First-principles data

formula	space group	case	method	remark	result
gas-phase dissociative electron attachment e⁻ + Cu(nacnac)(CNMe) → Cu(CNMe)⁻ (as loosely held pieces) + nacnac	-	CNMe: methyl isocyanide, nacnac: N,N'-dimethyl-2,4-pentanediiminato	PBE0-D3(BJ)//ωB97X-D3(BJ)	not checked against measurements	thermochemical threshold at 0 K 3.39 eV
Ni_P point defect in unsupported 1L black phosphorus	-	-	dielectric-dependent range-separated hybrid r2SCAN	such values missed their lab check	acceptor ionization energy (0/-) 1.31 eV; transition level ε(0/-) measured down from the CBM 0.84 eV; (0/-1) charge transition level relative to the vacuum level -4.45 eV
hexagonal WC	No. 187	Pt_W, Δμ_i ≤ 0 and vacancy E_f ≥ 0 as the only bounds on the rich limits, no limits from other compounds	r²SCAN	not checked against measurements	defect formation energy of dissolved Pt, W-rich chemical potentials, bulk Pt reference 3.35 eV; defect formation energy of dissolved Pt, C-rich chemical potentials, bulk Pt reference 2.89 eV
wurtzite GaN with Be on 25% of the cation sites and Ge on 25% of the cation sites	-	stress-free, one quasi-random Ga24Be12Ge12N48 cell	r²SCAN	not checked against measurements	thickness-mode electromechanical coupling coefficient kt² 0.5 %
orthorhombic RhSi	No. 62	V_Rh–C complex, C surrounded by 4 Si and 1 Rh, Si shifted off lattice sites, counting vacancy formation, C delivered from CH4 with H2 evolved, removed Rh relative to pure Rh	r²SCAN	not checked against measurements	solution energy without ZPE correction 5.78 eV; heat of solution with zero-point correction 5.23 eV
bilayer of boron phosphide on WSSe (Se-W-S from the bottom) midway between AbA Ba and AbA Cb stacking	-	site order bottom to top, uppercase = anion, coherently strained layers	r2SCAN+rVV10	not checked against measurements	ΔE w.r.t. AbA Ba stacking -4.42 meV per unit cell; interlayer separation measured between the facing planes of atoms 3.515 Å; ΔV (top vacuum − bottom vacuum) -607.0 mV
CHOH* → COH* + H* on Rh(100)	-	-	RPBE//rev-vdW-DF2	not checked against measurements	reaction energy with each species adsorbed separately -0.59 eV
reaction chd* → cyclo[CH2CHCHCHCHCH]* + H* on Mo(110) precovered with 1.7 PhEt per nm²	-	1.75 nm² cell, PhEt: ethylbenzene, chd: 1,3-cyclohexadiene	RPBE//rev-vdW-DF2	the layer rearranges into a higher form than its reference, and a lower one may exist; the search may have missed a lower arrangement of the layer; the clean surface's cell may differ in width	transition-state energy relative to that on the clean surface, both referenced to the gas phase 0.83 eV
Ti3AlC(001)/monoclinic HfO2(001)/Ti3AlC(001)	-	Hf atom (bonded to 4 O at 1.98 to 2.47 Å, 1 Al at 2.97 Å and 1 Ti at 3.19 Å; 3.4 Å from the defect's centre; 2.6 Å into the monoclinic HfO2(001) from the electrode's outer plane) at F on O's site (2.7 Å into the monoclinic HfO2(001) from the electrode's outer plane) in a stack	PBEsol ΔSCF on r2SCAN geometries	atoms' shifts narrowly missed their lab check; one small model of the interface; atoms move off their sites; the stack's own moments are left out; without the defect, a final state screened by an electron from the metal, up to 1 eV under the poorly screened one; a final state screened by an electron from the metal, up to 1 eV under the poorly screened one; the frozen core made Hf's shifts 21% too large in test molecules	ΔBE (Hf 4f, same atom, with defect minus without) -0.29 eV; Hf 4f ΔBE, initial-state part (with defect minus without, same atom) -0.22 eV; final-state contribution to the Hf 4f core-level shift relative to the same atom without the defect -0.07 eV
α-quartz SiO2	P3221	F on O's site next to Zr on Si's site, charge 0, spin 1/2, about C1 symmetry, nucleus: O with 2 Si at 1.62 Å, 3.36 Å from the atom with the most spin	HSE06	this charge is never the stable one	smallest-magnitude principal value of the ¹⁷O hyperfine tensor -98.9 MHz; ¹⁷O A-tensor eigenvalue of intermediate magnitude -99.2 MHz; ¹⁷O HFC principal value A_ii (greatest in magnitude) -113 MHz; core-polarization contribution to the ¹⁷O isotropic hyperfine coupling constant 1.62 MHz
adsorbed Ti monomer at a type-B step (triangular microfacet) on Pd(111)	-	-	RPBE	the same calculation in r2SCAN+rVV10 missed its lab check on barriers; the adatom is metastable, as it's lower once it enters or rearranges the surface; the slab's magnetism may be an artefact	migration barrier on the upper terrace, by hopping 0.074 eV; barrier to adatom hopping along the ascending step edge, on the lower terrace side 0.210 eV; barrier for adatom descent by rolling over the step edge, from the upper-edge site 1.084 eV; additional step-edge barrier for hopping down, taken as descent saddle energy minus terrace saddle energy 1.010 eV
β-Ga2O3 (C2/m) with Nb on 1.67% of the Ga sites (6.3×10²⁰ cm⁻³)	-	periodic array of neutral dopants, site beside 6 O, at the undoped r2SCAN lattice, site symmetry m	r²SCAN	not checked against measurements	average linear lattice expansion if the cell were free to relax 0.265 %; free-cell lattice strain along a 0.231 %; free-cell lattice strain along b 0.341 %; strain along c* (normal to a and b) with the cell relaxed 0.224 %; relative change in lattice parameter per unit dopant concentration 4.18 Å³; calculated lattice-strain component of ΔE_g upon doping -0.063 eV
adsorbate-free α-Al2O3(1-102)	-	ordered monolayer of the thiol C8H18S (R-SH → RS* + H*, R = octyl, H* on a surface anion), 2.74 × 10¹⁴ molecules/cm², 2 per cell	rev-vdW-DF2	this kind of calculation missed its lab check; such changes were mostly too negative	WF shift vs. uncoated substrate (flat-band vacuum-level step) 0.01 eV
interstitial H near the interface of SiO2 on 4H-SiC(11-20)	-	0.1 Å into the amorphous SiO2 from interface 1, bonded to 1 C at charge +1, bonded to 2 Si at charge -1, Fermi level at the VBM of 4H-SiC, against H2 molecules	r²SCAN	one site in one model; its depth differs with its charge; not checked against measurements	formation energy for a defect charge of -1 3.65 eV
polar orthorhombic (Pca21) Hf0.5Zr0.5O2 with Al on 6.25% of the cation sites and P on 6.25% of the cation sites	-	stress-free, one quasi-random Hf14Zr14Al2P2O64 cell	r2SCAN+rVV10	-	mean Z* of Al 3.24 e; mean Z* of Hf 5.19 e; mean Z* of Zr 5.26 e; mean Z* of P 4.11 e; mean Z* of O -2.52 e
4-atom iron cluster supported on β-Si3N4(10-10) bearing 4.5 NH2 and 4.5 NH per square nanometre	-	best structure from the search, no reaction with the substrate	HSE06+D3(BJ)//r2SCAN+rVV10	the same calculation in r2SCAN+rVV10 missed its lab check; may include a change of the surface itself; an atom lies within the surface; rests on an intact structure that is metastable against reacting with the surface	energy gain per atom on clustering of isolated adatoms (positive if clustering is favorable) 0.75 eV
4H-SiC	-	Ga_Si–O_C center, 4H polytype, charge 0, spin 1/2, on the hexagonal site of Si and the quasi-cubic site of C, about C1 symmetry, nucleus: Ga with 3 C at 1.96 Å and 1 O at 2.15 Å, part of the defect, 3.37 Å from the atom with the most spin	HSE06	the isotropic part lacks core polarization	principal value of A(⁶⁹Ga) closest to zero 15.5 MHz; ⁶⁹Ga A-tensor eigenvalue of intermediate magnitude 17.3 MHz; largest-magnitude principal value of the ⁶⁹Ga hyperfine tensor 44.3 MHz
amorphous In-Ga-O with In:Ga = 1:2	-	O atom (bonded to 2 In and 1 Ga; 2.94 Å from the defect) at an O vacancy (charge 0; the missing O was bonded to 1 In and 2 Ga; nearest metals Ga at 1.2 Å, In at 2.2 Å, Ga at 2.6 Å, Ga at 2.8 Å and Ga at 3.5 Å)	HSE06 on r2SCAN geometries	such values missed their lab check; a learned potential made the glass; the sign means little, as η is near 1	¹⁷O QCC (C_Q) -5.13 MHz
cubic TaC	No. 225	under uniaxial tension along [110], all other stress components relaxed	r²SCAN	past the first instability in r2SCAN	dilatation at 10% applied strain in tension 5.1 %; dilatation at 12.5% applied strain in tension 6.4 %; dilatation at 15% applied strain in tension 7.7 %; dilatation at 17.5% applied strain in tension 8.8 %; dilatation at 20% applied strain in tension 9.9 %; dilatation at 22.5% applied strain in tension 10.9 %
Tb-substituted polar orthorhombic HfO2 with Tb on 6.25% of cation sites and 1.56% of the O sites vacant to compensate it	-	zero external stress, random alloy modelled by one Hf30Tb2O63 SQS	HSE06	-	mean static dielectric constant at fixed strain 21.1; static dielectric constant along the long a axis at fixed strain 18.5; ε_22^S (static) 22.3; polar-axis (c) static dielectric constant, strain-clamped 22.4
reaction H3PO4 + Mo(O)2(OH)(NHMo(O)2(OH)) → P(O)(OH)2(OMo(O)2(OH)) + Mo(O)2(OH)(NH2) in water	-	1 M in pure H2O, no dissociation, no explicit solvent waters	ωB97M-V/C-PCM//B3LYP-D4	checked against only a few measurements	Δ_rG(25 °C) -45.8 kJ mol⁻¹
the reaction SiH4* → SiH3* + H* on Si-terminated C54-TiSi2(111) precovered with 10.3 CH3 per nm²	-	1.36 nm² cell	optB88-vdW//rev-vdW-DF2	the same calculation in rev-vdW-DF2 missed its lab check on clean surfaces' barriers; the surface itself rearranges; the layer has a lower arrangement that the search missed; may include a further rebuilding of the surface	E_a from the adsorbed reactant 0.99 eV
I/Nb(110) with 9.8 I atoms nm⁻² adsorbed on the originally clean surface	-	lateral cell area of 0.92 nm²	r2SCAN+rVV10	a rebuilt layer, which a real surface needn't reach	avg. Bader partial charge, added I on 2 Nb -0.49 e; mean I-Nb bond length for added I bonded to 2 Nb 2.857 Å
step in which adsorbed Ru(CO)5 and adsorbed O react to give adsorbed Ru(CO)4 and adsorbed CO2 on Ru(0001)	-	-	RPBE//rev-vdW-DF2	a ligand is bound by another atom than usual; the barrier may be far too high, as the path may not begin at the reactant's lowest pose; the path's real top is probably higher; only an estimate, as no saddle converged	activation energy relative to the separately adsorbed reactants 1.25 eV